DFT results

formula & system & functional & remark & result \\
\hline
Mn_5 cluster on α-cristobalite SiO₂(101) with 4.9 single silanols per nm² & lowest-energy structure found, unreacted with the surface & PBEsol & the same calculation in r2SCAN+rVV10 missed its lab check; rests on an intact structure that is metastable against reacting with the surface; its magnetic state differs between methods & cluster binding energy per atom vs. separated adatoms on the surface (positive = bound) 1.34 eV; binding energy per atom relative to free atoms (positive = bound) 1.83 eV; fragmentation energy into adsorbed clusters of 3 and 2 atoms 3.75 eV \\
W_4 cluster on the clean α-Al₂O₃(0001) surface & lowest-energy structure found, unreacted with the surface & HSE06+D3(BJ)//r²SCAN+rVV10 & the same calculation in r2SCAN+rVV10 missed its lab check; the program warned about an electronic state & cluster binding energy per atom vs. separated adatoms on the surface (positive = bound) 2.62 eV; binding energy per atom relative to free atoms (positive = bound) 4.82 eV; fragmentation energy into adsorbed clusters of 2 and 2 atoms 4.66 eV \\
cluster of 4 Fe atoms on W(110) & lowest-energy structure found, unreacted with the surface & r²SCAN+rVV10 & this method missed its lab check & cluster binding energy per atom vs. separated adatoms on the surface (positive = bound) 0.20 eV; single-atom removal energy, referenced to an isolated adatom on the surface 0.28 eV; E_form per atom (vs. bulk metal) 0.18 eV; binding energy per atom relative to free atoms (positive = bound) 4.70 eV; fragmentation energy into adsorbed clusters of 2 and 2 atoms 0.37 eV \\
2-atom Pt cluster on TiN(111) capped by 1 ML O occupying the N sites of the following layer & lowest-energy structure found, unreacted with the surface & PBEsol & the same calculation in r2SCAN+rVV10 missed its lab check; rests on an intact structure that is metastable against reacting with the surface; an idealized termination & cluster binding energy per atom vs. separated adatoms on the surface (positive = bound) 0.86 eV; single-atom removal energy, referenced to an isolated adatom on the surface 1.71 eV; E_form per atom (vs. bulk metal) 3.53 eV \\
adsorbed tungsten cluster of 5 atoms on clean distorted cubic TaN(100) & lowest-energy structure found, unreacted with the surface & RPBE & the same calculation in r2SCAN+rVV10 missed its lab check; rests on an intact structure that is metastable against reacting with the surface; a soft, vacancy-free slab, unlike the real crystal & cluster binding energy per atom vs. separated adatoms on the surface (positive = bound) 1.88 eV; single-atom removal energy, referenced to an isolated adatom on the surface 2.65 eV; E_form per atom (vs. bulk metal) 2.05 eV; binding energy per atom relative to free atoms (positive = bound) 5.61 eV; fragmentation energy into adsorbed clusters of 3 and 2 atoms 3.77 eV \\
Ag_5 cluster on the bare buckled-dimer Si(100) surface in its p(2×2) cell & lowest-energy structure found, unreacted with the surface & r²SCAN+rVV10 & this method missed its lab check; may include a change of the surface itself & cluster binding energy per atom vs. separated adatoms on the surface (positive = bound) 0.18 eV; single-atom removal energy, referenced to an isolated adatom on the surface 0.43 eV \\
a 2-atom Pt cluster on Ru(0001), with a full layer of H in fcc hollows & lowest form found, including any reaction with the surface & r²SCAN+rVV10 & this method missed its lab check; it reacts with the surface, and a lower structure may well be missing & cluster binding energy per atom vs. separated adatoms on the surface (positive = bound) 0.67 eV; E_form per atom (vs. bulk metal) 0.78 eV; binding energy per atom relative to free atoms (positive = bound) 5.33 eV \\
5-atom Cu cluster on hydroxylated monoclinic HfO2(-111), with 2.3 terminal OH and 2.3 bridging OH per nm² & lowest-energy structure found, unreacted with the surface & r²SCAN+rVV10 & this method missed its lab check; the flat form isn't level & cluster binding energy per atom vs. separated adatoms on the surface (positive = bound) 1.27 eV; single-atom removal energy, referenced to an isolated adatom on the surface 0.98 eV; E_form per atom (vs. bulk metal) 1.45 eV; binding energy per atom relative to free atoms (positive = bound) 2.69 eV; fragmentation energy into adsorbed clusters of 3 and 2 atoms 0.97 eV \\
Au4 cluster adsorbed on monolayer MoS₂ & lowest-energy structure found, unreacted with the surface & rev-vdW-DF2 & the same calculation in r2SCAN+rVV10 missed its lab check & cluster binding energy per atom vs. separated adatoms on the surface (positive = bound) 1.21 eV; single-atom removal energy, referenced to an isolated adatom on the surface 1.87 eV; E_form per atom (vs. bulk metal) 1.26 eV; binding energy per atom relative to free atoms (positive = bound) 2.11 eV; fragmentation energy into adsorbed clusters of 2 and 2 atoms 1.05 eV \\
a 3-atom Ru cluster on bare MgO(100) & lowest form found, unreacted with the surface & r²SCAN+rVV10 & this method missed its lab check & cluster binding energy per atom vs. separated adatoms on the surface (positive = bound) 1.83 eV; single-atom removal energy, referenced to an isolated adatom on the surface 2.90 eV; E_form per atom (vs. bulk metal) 3.51 eV; binding energy per atom relative to free atoms (positive = bound) 3.16 eV \\
a 6-atom Pd cluster on bare AlN(10-10) & lowest form found, unreacted with the surface & PBEsol & the same calculation in r2SCAN+rVV10 missed its lab check; a larger cell may hold a lower, longer shape & cluster binding energy per atom vs. separated adatoms on the surface (positive = bound) 0.62 eV; single-atom removal energy, referenced to an isolated adatom on the surface 1.04 eV; E_form per atom (vs. bulk metal) 0.77 eV; binding energy per atom relative to free atoms (positive = bound) 3.68 eV; fragmentation energy into adsorbed clusters of 4 and 2 atoms 1.70 eV; fragmentation energy into adsorbed clusters of 3 and 3 atoms 1.88 eV \\
cluster of 3 Sb atoms on Cu(111) & lowest-energy structure found, unreacted with the surface & PBEsol & the same calculation in r2SCAN+rVV10 missed its lab check & cluster binding energy per atom vs. separated adatoms on the surface (positive = bound) 0.30 eV; single-atom removal energy, referenced to an isolated adatom on the surface 0.55 eV; binding energy per atom relative to free atoms (positive = bound) 3.81 eV \\
Mg2 cluster adsorbed on monolayer WSe₂ & lowest-energy structure found, unreacted with the surface & r²SCAN+rVV10 & this method missed its lab check & cluster binding energy per atom vs. separated adatoms on the surface (positive = bound) 0.18 eV; single-atom removal energy, referenced to an isolated adatom on the surface 0.37 eV; E_form per atom (vs. bulk metal) 1.37 eV; binding energy per atom relative to free atoms (positive = bound) 0.44 eV \\
6-atom aluminum cluster on the (111) surface of aluminum & lowest-energy structure found, unreacted with the surface & PBEsol & the same calculation in r2SCAN+rVV10 missed its lab check; a larger cell may hold a lower, longer shape & cluster binding energy per atom vs. separated adatoms on the surface (positive = bound) 0.50 eV; single-atom removal energy, referenced to an isolated adatom on the surface 0.66 eV; E_form per atom (vs. bulk metal) 0.34 eV; binding energy per atom relative to free atoms (positive = bound) 3.47 eV; fragmentation energy into adsorbed clusters of 4 and 2 atoms 0.92 eV; fragmentation energy into adsorbed clusters of 3 and 3 atoms 0.90 eV \\